Relaxed structures from a DFT study of interstitial H near the interface of GeO2 on Ge(001)

They can include metastable forms and reference structures, such as a clean host or a free molecule. Learned potentials proposed many of the starting structures, and made any amorphous part.

A periodic cell (Ge124H7O63, charge -1), relaxed in HSE06:
194
Lattice="11.3532 0 0 0 11.3532 0 0.4811 -0.3806 28.5721" pbc="T T T"
O 8.107 2.057 0.018
O 5.023 4.906 0.179
H 4.319 9.275 0.161
O 5.799 0.531 0.58
Ge 1.563 2.552 0.727
O 3.309 2.786 0.873
O 8.607 8.236 0.854
H 11.026 5.505 1.078
Ge 2.032 7.462 1.334
Ge 7.173 1.363 1.357
Ge 9.785 9.478 1.379
Ge 4.317 4.066 1.565
Ge 10.085 4.431 1.635
Ge 3.774 9.295 1.585
Ge 7.413 7.18 1.697
Ge 2.699 -0.005 2.561
Ge 0.167 2.798 2.738
Ge 0.196 8.386 2.729
Ge 8.589 11.187 2.678
Ge 2.939 5.648 2.779
Ge 5.858 2.739 2.898
Ge 5.686 8.419 2.878
Ge 8.635 5.639 3.1
Ge 4.36 1.148 4.105
Ge 10.113 1.23 4.074
Ge 1.563 4.185 4.212
Ge 1.602 9.842 4.186
Ge 7.179 9.86 4.214
Ge 4.413 6.904 4.302
Ge 10.194 7.032 4.303
Ge 7.234 4.114 4.355
Ge 3.028 2.688 5.532
Ge 8.736 2.654 5.601
Ge 2.96 8.368 5.632
Ge 8.672 8.454 5.604
Ge 0.138 11.198 5.59
Ge 5.802 5.508 5.738
Ge 0.196 5.56 5.701
Ge 5.816 11.27 5.653
Ge 1.558 1.316 6.969
Ge 10.101 4.113 7.045
Ge 7.261 7.006 7.023
Ge 4.404 9.802 7.027
Ge 7.282 1.285 7.056
Ge 4.369 4.074 7.083
Ge 1.603 6.964 7.114
Ge 10.065 9.844 7.067
Ge 2.972 -0.109 8.396
Ge 8.665 5.564 8.418
Ge 8.667 -0.114 8.511
Ge 0.178 2.706 8.453
Ge 5.848 2.694 8.464
Ge 2.998 5.524 8.516
Ge 5.835 8.401 8.456
Ge 11.492 8.394 8.461
Ge 4.392 1.276 9.849
Ge 7.257 4.159 9.845
Ge 1.587 9.82 9.838
Ge 10.12 1.301 9.895
Ge 1.571 4.105 9.919
Ge 4.443 6.967 9.889
Ge 10.07 6.96 9.871
Ge 7.237 9.807 9.908
Ge 0.194 -0.145 11.283
Ge 5.769 -0.137 11.288
Ge 3.018 2.687 11.317
Ge 8.699 2.775 11.251
Ge 5.845 5.533 11.301
Ge 11.488 5.545 11.29
Ge 3.015 8.421 11.263
Ge 8.661 8.374 11.309
Ge 7.198 1.377 12.572
Ge 1.585 6.991 12.638
Ge 1.623 1.23 12.729
Ge 4.419 4.135 12.74
Ge 10.097 4.143 12.75
Ge 7.23 6.953 12.731
Ge 10.128 9.792 12.689
Ge 4.376 9.816 12.774
Ge 8.623 -0.049 13.886
Ge 5.85 2.703 14.141
Ge 11.567 2.666 14.084
Ge 2.961 5.587 14.086
Ge 5.778 8.352 14.15
Ge 11.584 8.369 14.127
Ge 8.674 5.585 14.161
Ge 2.987 -0.141 14.28
Ge 7.312 9.847 15.311
Ge 10.059 1.232 15.373
Ge 1.623 4.1 15.491
Ge 4.519 1.247 15.644
Ge 7.257 4.146 15.562
Ge 10.178 6.948 15.555
Ge 4.27 7.004 15.618
Ge 1.554 9.752 15.731
Ge 9.171 8.931 16.561
Ge 10.89 10.751 16.723
Ge 8.944 2.867 16.785
Ge 3.337 3.016 16.905
Ge 11.346 5.248 16.882
Ge 5.639 5.438 16.872
Ge 6.023 11.115 16.898
O 10.092 4.083 17.31
Ge 2.951 8.377 17.281
O 4.495 4.229 17.502
H 6.907 0.608 17.812
H 0.588 5.626 18.219
O 6.394 6.4 18.167
O 8.43 8.802 18.176
O 8.463 2.147 18.336
O 10.817 0.122 18.356
O 2.551 2.434 18.382
Ge 4.702 9.706 18.382
O 2.103 7.405 18.578
O 10.688 7.468 19.349
O 3.97 11.049 19.27
O 6.758 3.891 19.571
O 5.528 8.713 19.604
Ge 6.37 7.194 19.723
Ge 9.21 8.371 19.668
O 1.111 9.695 19.672
Ge 8.257 3.004 19.829
Ge 0.97 7.965 19.798
Ge 11.095 10.756 19.909
Ge 2.628 2.934 20.046
O 9.646 3.977 20.195
O 3.861 4.139 20.274
O 1.129 3.712 20.433
O 7.966 7.438 20.431
O 9.734 9.817 20.507
Ge 5.513 4.394 20.708
Ge 3.995 0.208 20.921
O 5.638 6.119 20.904
O 11.557 0.664 20.978
O 2.908 1.554 21.066
O 8.042 1.906 21.163
O 5.616 0.7 21.333
Ge 10.985 3.859 21.301
O 1.249 7.557 21.469
O 3.535 10.217 21.913
Ge 6.58 1.913 22.119
O 10.949 5.38 22.1
O 5.885 3.517 22.17
O 10.732 2.696 22.563
O 5.688 8.384 22.593
Ge 11.307 1.059 22.657
Ge 0.453 6.704 22.784
Ge 4.45 9.486 23.2
O 10.155 -0.056 23.276
O 10.466 7.513 23.611
O 1.363 0.991 23.678
O 3.404 2.908 23.675
O 7.716 6.407 23.706
O 6.975 1.544 23.754
Ge 6.133 7.166 23.794
O 1.746 6.253 23.866
O 4.691 6.146 24.008
H 3.929 3.595 24.095
O 3.262 8.621 24.135
O 5.075 10.824 24.125
Ge 2.122 2.238 24.636
Ge 9.251 6.693 24.603
Ge 3.2 6.936 24.583
O 7.961 10.39 24.59
Ge 6.59 0.11 24.66
Ge 9.557 -0.271 24.909
O 0.954 3.483 24.955
O 10.037 5.211 25.096
O 6.084 8.246 25.174
H 9.527 1.014 25.712
O 10.453 9.803 25.651
Ge 11.209 4.297 26.022
O 8.759 7.609 26.014
O 2.828 1.504 26.051
O 6.465 0.652 26.31
O 3.067 6.691 26.3
Ge 7.13 8.007 26.535
O 1.693 10.197 26.475
O 10.359 3.026 26.875
O 0.479 7.75 26.933
Ge 11.539 9.457 26.944
Ge 2.721 0.097 27.073
O 0.824 5.143 27.203
O 6.424 6.604 27.262
O 4.26 10.672 27.323
Ge 1.734 6.638 27.472
O 6.971 9.446 27.498
Ge 5.972 10.9 27.563
O 8.104 4.367 27.698
H 1.54 3.225 28.31
Ge 9.326 3.252 28.292
O 1.942 0.579 28.549
Ge 6.964 5.459 28.472
O 10.864 9.913 28.486

A periodic cell (Ge124H6O63), relaxed in r2SCAN:
193
Lattice="11.3532 0 0 0 11.3532 0 0.4811 -0.3806 28.5721" pbc="T T T"
O 4.981 4.909 0.142
H 4.352 9.311 0.053
O 5.781 0.58 0.574
O 3.186 2.858 0.829
O 8.61 8.257 0.78
H 11.13 5.435 0.986
Ge 7.202 1.366 1.32
Ge 2.045 7.445 1.277
Ge 9.799 9.489 1.326
Ge 1.981 1.678 1.407
Ge 4.291 4.061 1.535
Ge 10.176 4.38 1.544
Ge 3.871 9.186 1.481
Ge 7.472 7.148 1.649
Ge 0.191 2.766 2.745
Ge 0.214 8.4 2.668
Ge 3.052 11.199 2.687
Ge 8.614 11.199 2.651
Ge 5.926 2.804 2.834
Ge 2.948 5.655 2.764
Ge 5.749 8.379 2.853
Ge 8.748 5.628 3.033
Ge 10.082 1.279 4.085
Ge 1.538 9.895 4.148
Ge 4.491 1.272 4.152
Ge 1.557 4.209 4.198
Ge 7.2 9.874 4.177
Ge 7.273 4.186 4.318
Ge 4.413 6.929 4.278
Ge 10.23 7.061 4.28
Ge 3.03 2.738 5.536
Ge 8.723 2.706 5.602
Ge 2.978 8.442 5.583
Ge 8.689 8.474 5.579
Ge 0.123 11.269 5.588
Ge 0.21 5.592 5.695
Ge 5.824 5.56 5.714
Ge 5.86 11.273 5.657
Ge 1.581 1.343 6.971
Ge 10.114 4.147 7.041
Ge 7.285 7.038 7.017
Ge 4.415 9.836 7.023
Ge 7.297 1.325 7.058
Ge 4.408 4.115 7.069
Ge 1.622 7.018 7.075
Ge 10.081 9.862 7.051
Ge 2.99 -0.08 8.402
Ge 0.195 2.741 8.446
Ge 8.682 5.592 8.419
Ge 5.854 8.43 8.448
Ge 8.69 -0.084 8.497
Ge 5.861 2.726 8.467
Ge 3.023 5.577 8.487
Ge 0.16 8.423 8.452
Ge 7.276 4.188 9.848
Ge 1.603 9.845 9.839
Ge 4.407 1.309 9.852
Ge 10.139 1.332 9.89
Ge 1.591 4.151 9.898
Ge 4.465 6.998 9.887
Ge 10.089 6.99 9.866
Ge 7.253 9.843 9.9
Ge 0.209 -0.116 11.282
Ge 5.789 -0.104 11.29
Ge 3.03 2.728 11.308
Ge 8.718 2.801 11.255
Ge 5.864 5.561 11.305
Ge 11.508 5.577 11.287
Ge 3.033 8.446 11.266
Ge 8.677 8.405 11.301
Ge 7.217 1.406 12.582
Ge 1.603 7.016 12.647
Ge 1.64 1.265 12.725
Ge 4.435 4.161 12.742
Ge 7.254 6.982 12.732
Ge 10.142 9.818 12.687
Ge 10.119 4.172 12.751
Ge 4.399 9.841 12.775
Ge 8.639 -0.028 13.892
Ge 11.585 2.694 14.091
Ge 2.981 5.608 14.095
Ge 0.243 8.394 14.131
Ge 5.864 2.733 14.153
Ge 8.699 5.617 14.169
Ge 5.802 8.377 14.156
Ge 3.006 -0.113 14.279
Ge 7.334 9.869 15.326
Ge 10.079 1.251 15.375
Ge 1.644 4.122 15.505
Ge 7.273 4.184 15.569
Ge 4.293 7.025 15.625
Ge 10.2 6.975 15.579
Ge 4.539 1.263 15.656
Ge 1.571 9.778 15.732
Ge 9.189 8.96 16.588
Ge 10.913 10.781 16.737
Ge 8.954 2.887 16.774
Ge 3.357 3.03 16.922
Ge 11.368 5.265 16.904
Ge 5.659 5.47 16.901
Ge 6.035 11.124 16.915
O 10.108 4.095 17.314
Ge 2.958 8.385 17.282
O 4.526 4.239 17.52
H 6.912 0.617 17.836
O 6.384 6.436 18.217
O 8.428 8.845 18.2
O 8.467 2.174 18.329
H 0.592 5.602 18.258
O 10.851 0.174 18.365
O 2.575 2.453 18.41
Ge 4.7 9.714 18.395
O 2.113 7.373 18.555
O 3.94 11.081 19.245
O 10.685 7.465 19.346
O 6.761 3.921 19.59
O 1.15 9.678 19.605
Ge 9.229 8.409 19.688
O 5.501 8.742 19.66
Ge 8.28 3.05 19.819
Ge 6.376 7.231 19.782
Ge 0.982 7.948 19.78
Ge 11.162 10.768 19.901
Ge 2.669 3.001 20.064
O 9.668 4.035 20.176
O 3.851 4.274 20.248
O 1.151 3.746 20.458
O 7.979 7.498 20.476
O 9.789 9.85 20.526
Ge 5.51 4.421 20.731
Ge 4.026 0.226 20.902
O 0.36 0.653 20.964
O 5.707 6.138 20.997
O 3.074 1.672 21.127
O 8.085 1.934 21.149
O 5.694 0.586 21.31
Ge 10.992 3.881 21.31
O 1.278 7.547 21.457
O 3.499 10.259 21.904
Ge 6.606 1.864 22.067
O 5.767 3.413 22.149
O 10.928 5.386 22.149
O 10.697 2.665 22.515
Ge 11.393 1.07 22.633
O 5.722 8.47 22.562
Ge 0.468 6.719 22.788
O 10.267 -0.085 23.25
Ge 4.434 9.519 23.178
O 1.486 1.059 23.609
H 4.146 3.13 23.595
O 10.5 7.574 23.613
O 6.979 1.545 23.725
O 7.753 6.479 23.674
O 3.249 3.434 23.781
Ge 6.165 7.233 23.751
O 4.748 6.179 23.938
O 1.74 6.252 23.895
O 3.257 8.617 24.097
O 5.049 10.854 24.137
Ge 3.243 6.915 24.533
O 7.993 10.391 24.532
Ge 6.606 0.097 24.625
Ge 2.149 2.361 24.588
Ge 9.271 6.761 24.601
Ge 9.589 -0.251 24.86
O 0.816 3.432 24.875
O 10.023 5.267 25.117
O 6.089 8.295 25.161
H 9.547 1.046 25.64
O 10.421 9.803 25.658
O 2.945 1.582 25.942
Ge 11.209 4.329 25.996
O 8.765 7.638 26.042
O 6.485 0.666 26.277
O 3.148 6.708 26.272
O 1.687 10.323 26.382
Ge 7.125 8.036 26.53
O 10.359 3.045 26.842
O 0.543 7.787 26.871
Ge 11.583 9.501 26.894
Ge 2.706 0.229 27.013
O 0.891 5.131 27.169
O 6.399 6.635 27.269
Ge 1.784 6.646 27.396
O 4.217 10.791 27.42
O 6.94 9.471 27.514
Ge 5.959 10.947 27.542
O 8.079 4.349 27.677
Ge 9.328 3.243 28.248
O 1.822 0.74 28.435
Ge 6.943 5.453 28.445
O 8.603 1.654 28.532
O 10.944 9.933 28.471

A periodic cell (Ge248H13O126, charge +1), relaxed in HSE06:
387
Lattice="11.3532 11.3532 0 -11.3532 11.3532 0 0.4811 -0.3806 28.5721" pbc="T T T"
H 4.326 9.3 0.05
O -10.091 12.21 0.019
H -7.048 9.323 0.059
O -6.331 16.174 0.133
O 4.985 16.217 0.133
H -0.074 22.451 0.205
O 5.836 11.877 0.55
O -5.573 11.905 0.565
O -2.778 8.237 0.794
O -8.234 14.136 0.8
O 3.157 14.183 0.834
O -2.692 19.651 0.825
H -0.182 5.439 1.022
H -0.178 16.773 1.018
Ge 2.02 7.424 1.281
Ge -1.591 9.475 1.303
Ge -4.163 12.705 1.307
Ge 7.199 12.723 1.303
Ge 2.03 18.774 1.288
Ge 1.974 12.998 1.438
Ge -1.169 4.384 1.527
Ge -7.491 9.171 1.498
Ge 3.858 9.168 1.482
Ge -9.396 12.98 1.495
Ge -7.105 15.347 1.491
Ge 4.268 15.386 1.515
Ge -1.158 15.709 1.519
Ge -1.562 20.821 1.524
Ge -3.897 7.113 1.644
Ge -3.87 18.493 1.625
Ge -2.752 11.19 2.644
Ge 2.933 5.624 2.732
Ge 0.192 8.392 2.655
Ge -8.288 11.164 2.749
Ge 3.051 11.172 2.71
Ge 8.579 11.246 2.709
Ge 0.173 14.089 2.748
Ge 0.249 19.697 2.748
Ge 0.161 2.766 2.767
Ge 5.747 8.363 2.836
Ge -5.463 14.122 2.821
Ge 5.902 14.137 2.828
Ge 2.931 16.981 2.765
Ge -5.614 8.353 2.857
Ge -2.615 5.6 3.027
Ge -2.611 16.945 3.002
Ge 1.517 9.875 4.143
Ge -1.286 12.607 4.082
Ge 10.082 12.633 4.124
Ge 1.551 4.2 4.197
Ge 4.407 6.898 4.249
Ge 7.179 9.849 4.188
Ge -9.811 9.877 4.199
Ge -4.166 9.863 4.167
Ge -6.856 12.604 4.184
Ge 4.49 12.598 4.158
Ge 1.536 15.534 4.193
Ge -4.095 4.162 4.309
Ge -1.137 7.044 4.267
Ge -4.106 15.517 4.291
Ge 4.397 18.262 4.275
Ge -1.153 18.36 4.301
Ge -8.336 14.079 5.541
Ge 3.02 14.074 5.534
Ge -2.647 2.699 5.62
Ge -8.376 8.411 5.611
Ge 2.966 8.414 5.563
Ge -2.679 8.456 5.57
Ge 0.108 11.251 5.591
Ge -2.647 14.041 5.588
Ge -2.679 19.803 5.585
Ge 0.112 22.608 5.618
Ge 0.199 5.585 5.69
Ge -5.491 11.245 5.676
Ge 5.851 11.255 5.673
Ge -5.54 16.896 5.7
Ge 0.205 16.912 5.709
Ge 5.813 16.894 5.708
Ge -1.246 4.142 7.042
Ge -4.082 7.021 7.008
Ge -6.942 9.817 7.037
Ge -1.29 9.846 7.042
Ge 4.397 9.81 7.015
Ge -9.781 12.689 6.98
Ge 1.567 12.681 6.963
Ge -1.259 15.475 7.04
Ge -4.089 18.368 7.014
Ge 1.615 7.004 7.069
Ge -4.061 12.665 7.058
Ge 7.288 12.661 7.066
Ge -6.956 15.458 7.062
Ge 4.394 15.453 7.062
Ge 1.607 18.349 7.087
Ge -1.292 21.196 7.056
Ge -2.683 5.584 8.418
Ge 0.144 8.41 8.444
Ge 5.84 8.413 8.447
Ge -8.375 11.262 8.406
Ge 2.974 11.257 8.395
Ge 0.181 14.073 8.449
Ge -2.686 16.93 8.418
Ge 0.181 2.73 8.454
Ge 3.01 5.562 8.486
Ge -5.503 8.41 8.454
Ge -2.672 11.253 8.501
Ge 8.676 11.251 8.509
Ge -5.507 14.067 8.463
Ge 5.844 14.066 8.467
Ge 3.011 16.909 8.493
Ge 0.14 19.76 8.457
Ge -4.094 4.178 9.84
Ge -9.77 9.837 9.832
Ge 1.583 9.833 9.829
Ge 4.39 12.649 9.843
Ge -6.96 12.656 9.849
Ge -4.098 15.531 9.843
Ge -1.228 1.319 9.892
Ge 1.58 4.141 9.899
Ge -6.904 6.984 9.884
Ge -1.276 6.982 9.861
Ge 4.447 6.985 9.883
Ge -4.11 9.83 9.9
Ge 7.235 9.826 9.901
Ge -1.227 12.669 9.893
Ge 1.576 15.488 9.898
Ge -1.284 18.331 9.866
Ge 0.195 -0.128 11.286
Ge 3.017 2.717 11.314
Ge -2.657 2.79 11.252
Ge -5.506 5.548 11.302
Ge 0.142 5.569 11.286
Ge 5.844 5.551 11.304
Ge -8.339 8.439 11.258
Ge -2.685 8.395 11.304
Ge 3.014 8.438 11.261
Ge 8.661 8.394 11.307
Ge -5.576 11.244 11.285
Ge 0.196 11.22 11.284
Ge 5.773 11.242 11.287
Ge -2.656 14.143 11.25
Ge 3.017 14.066 11.309
Ge 0.138 16.919 11.285
Ge 1.592 7.005 12.638
Ge -4.151 12.748 12.577
Ge 7.201 12.747 12.577
Ge 1.588 18.362 12.631
Ge 1.625 1.254 12.723
Ge -1.253 4.163 12.742
Ge 4.422 4.151 12.742
Ge -4.117 6.973 12.723
Ge 7.232 6.973 12.729
Ge -1.218 9.801 12.691
Ge 10.132 9.805 12.691
Ge 1.626 12.604 12.718
Ge -1.256 15.515 12.744
Ge 4.425 15.5 12.737
Ge -6.977 9.841 12.761
Ge 4.376 9.838 12.766
Ge -2.726 11.318 13.888
Ge 8.627 11.322 13.893
Ge 0.217 2.69 14.086
Ge 2.966 5.606 14.097
Ge -5.576 8.373 14.137
Ge 0.235 8.376 14.128
Ge 5.777 8.373 14.149
Ge 0.216 14.038 14.079
Ge -5.503 14.072 14.147
Ge 5.851 14.068 14.149
Ge 2.964 16.96 14.08
Ge 0.234 19.733 14.126
Ge -2.682 5.601 14.159
Ge -2.682 16.956 14.163
Ge -8.363 11.237 14.28
Ge 2.99 11.239 14.278
Ge -4.055 9.87 15.305
Ge 7.304 9.87 15.313
Ge -1.291 12.606 15.37
Ge 10.058 12.618 15.377
Ge 1.614 4.128 15.499
Ge 1.615 15.481 15.479
Ge -4.099 4.168 15.562
Ge -1.186 6.969 15.554
Ge 4.271 7.032 15.623
Ge -6.841 12.625 15.649
Ge -4.101 15.521 15.562
Ge -1.182 18.326 15.556
Ge 4.27 18.385 15.603
Ge 1.55 9.777 15.716
Ge 4.513 12.621 15.652
Ge 1.549 21.128 15.72
Ge -2.2 8.951 16.558
Ge 9.168 8.962 16.564
Ge -0.468 10.769 16.719
Ge 10.895 10.79 16.726
Ge -2.414 2.894 16.796
Ge -2.413 14.236 16.778
Ge 3.328 3.046 16.919
Ge -0.017 5.274 16.895
Ge 5.641 5.464 16.885
Ge -5.337 11.137 16.898
Ge 6.023 11.137 16.905
Ge 3.322 14.401 16.904
Ge -0.013 16.619 16.882
Ge 5.632 16.818 16.868
O -1.266 4.106 17.326
Ge 2.943 8.407 17.277
O -1.264 15.45 17.298
Ge 2.945 19.741 17.27
O 4.49 4.258 17.503
O 4.489 15.608 17.496
H -4.442 11.981 17.804
H 6.916 11.987 17.809
H 0.585 5.646 18.23
O -4.977 6.429 18.162
O 6.4 6.407 18.188
O -2.946 8.808 18.166
O 8.436 8.813 18.179
H 0.588 16.968 18.222
O -2.891 13.509 18.323
O 8.452 13.524 18.34
O 2.551 2.473 18.401
Ge -6.667 9.732 18.383
Ge 4.702 9.722 18.389
O -0.502 11.474 18.355
O 10.854 11.513 18.362
O 2.515 13.832 18.37
O 2.111 18.724 18.541
O 2.072 7.447 18.56
O -0.687 7.499 19.343
O -7.393 11.083 19.267
O 3.959 11.068 19.262
O -0.667 18.803 19.332
O -5.84 8.744 19.604
O 5.517 8.721 19.61
O -4.613 15.238 19.561
O 6.757 15.284 19.573
O 1.136 21.013 19.57
Ge -5.001 7.223 19.718
Ge 6.38 7.214 19.739
Ge -2.168 8.396 19.664
Ge -2.126 19.736 19.664
Ge 0.95 7.975 19.803
O 1.1 9.709 19.774
Ge -3.105 14.367 19.816
Ge 8.243 14.377 19.837
Ge 0.976 19.29 19.758
Ge 11.157 10.742 19.885
Ge -0.278 10.773 19.924
Ge 2.597 14.32 20.039
Ge 2.644 2.977 20.064
O -1.703 3.965 20.224
O -1.723 15.351 20.176
O 3.856 4.208 20.28
O 3.847 15.506 20.259
O -3.407 7.461 20.432
O 7.974 7.478 20.445
O 1.132 3.71 20.491
O -1.658 9.848 20.498
O 9.787 9.822 20.494
O 1.118 15.126 20.451
Ge -5.835 15.763 20.712
Ge 5.494 15.783 20.693
O 5.686 6.129 20.938
O -5.744 6.153 20.897
Ge -7.344 11.585 20.92
Ge 3.951 11.588 20.909
O 0.363 0.578 20.994
O 0.128 12.07 20.975
O 2.845 12.919 21.039
O -8.369 12.973 21.096
O -3.302 13.267 21.151
O 7.995 13.272 21.16
Ge -0.378 3.808 21.341
Ge -0.395 15.253 21.294
O 1.234 7.458 21.444
O -5.711 12.009 21.363
O 5.562 12.079 21.357
O 1.238 18.933 21.448
O 3.495 10.245 21.909
O -7.843 10.25 21.912
Ge -4.762 13.26 22.106
Ge 6.53 13.307 22.108
O -0.464 16.783 22.083
O -0.427 5.281 22.229
O -5.473 14.856 22.159
O 5.854 14.916 22.164
O -0.652 2.572 22.536
O -5.686 8.409 22.585
O 5.664 8.412 22.562
O -0.636 14.111 22.58
Ge 0.067 0.995 22.653
Ge -0.122 12.453 22.653
Ge 0.425 6.668 22.782
Ge 0.425 18.09 22.756
Ge -6.931 9.506 23.188
Ge 4.42 9.504 23.175
O 10.377 11.136 23.31
O -1.305 11.363 23.263
O -0.915 7.51 23.58
O 3.403 14.182 23.613
O -0.89 18.904 23.632
O 1.468 1.035 23.691
O -3.666 6.418 23.699
Ge 6.112 7.17 23.731
O 1.269 12.343 23.701
O -4.362 12.885 23.744
O -3.654 17.767 23.657
O 3.501 2.94 23.778
Ge -5.252 7.169 23.762
O 6.917 12.945 23.751
O 1.71 6.27 23.899
O 1.705 17.627 23.854
O 4.671 6.149 23.963
H 3.918 14.9 23.994
O 4.658 17.495 23.958
O -8.123 8.63 24.116
O 3.242 8.63 24.114
H 3.974 3.68 24.17
O -6.311 10.815 24.163
O 5.041 10.812 24.151
O 7.953 10.437 24.456
Ge 3.179 18.292 24.532
Ge -2.132 6.722 24.588
Ge 3.191 6.946 24.551
Ge -4.785 11.468 24.648
Ge 6.562 11.482 24.611
Ge 2.105 13.582 24.597
Ge -2.127 18.04 24.561
Ge 2.139 2.325 24.65
O -3.426 10.375 24.653
O 0.927 3.553 24.846
Ge 9.524 11.135 24.829
Ge -1.818 11.073 24.909
O 1.03 14.91 24.928
O 6.066 8.226 25.136
O -1.33 16.563 25.055
O -1.359 5.262 25.165
O -5.342 8.214 25.17
H 9.484 12.486 25.51
O -0.851 9.787 25.558
H -1.829 12.318 25.771
O 10.21 9.913 25.886
Ge -0.133 4.326 25.979
O -2.636 7.658 25.991
O 2.808 12.854 26.016
Ge -0.139 15.656 25.958
O -2.627 18.919 25.999
O -8.651 13.026 26.181
O 3.087 6.709 26.28
O -9.715 10.36 26.324
O -4.965 12.035 26.293
O 6.49 11.981 26.282
O 3.047 18.064 26.265
Ge -4.271 8.012 26.512
Ge 7.094 7.975 26.499
O 1.718 10.174 26.491
O -0.967 3.017 26.803
O -0.98 14.36 26.786
Ge 0.225 20.844 26.794
O 0.468 7.732 26.932
Ge 0.187 9.445 26.887
O 0.481 19.16 26.906
Ge 2.678 11.491 27.072
Ge -8.706 11.564 27.087
O 0.869 5.104 27.188
O 0.763 16.527 27.191
O -4.937 6.596 27.269
O 6.384 6.582 27.258
Ge 1.742 6.624 27.42
O -7.191 10.797 27.443
O 4.229 10.772 27.434
Ge 1.72 17.984 27.418
O -4.499 9.445 27.484
O 6.916 9.412 27.473
Ge -5.438 10.936 27.544
Ge 5.964 10.899 27.53
O -3.279 4.289 27.684
O -3.231 15.697 27.665
Ge -1.992 3.222 28.217
Ge -1.996 14.569 28.208
Ge -4.41 5.406 28.435
O -0.534 9.911 28.414
Ge -4.403 16.761 28.421
O 1.815 11.987 28.504
O -2.754 13.011 28.538
O -0.193 21.313 28.546
O 8.682 12.978 28.562
